{"compound": "[Mo(C2O4)(OH)2(H2O)2] in aqueous solution", "system": "octahedral, triplet, ligand bound by 2 carboxyl O; ligand, in any protonation state: oxalate", "method": "B3LYP-D4/C-PCM with 12 explicit outer waters", "avg. d(Mo–O_carboxyl) [Å]": 2.090, "average Mo–O distance to the hydroxo ligands [Å]": 1.919, "average Mo–OH₂ bond length [Å]": 2.141, "number of hydrogen bonds donated to outer-sphere water molecules": 4, "number of solute–outer water hydrogen bonds with the solute as acceptor": 5}